Task: estimate the DFT-PBEsol result for Lu₈O₈H₇F [R3m].
Answer: E_f -2.48 eV per atom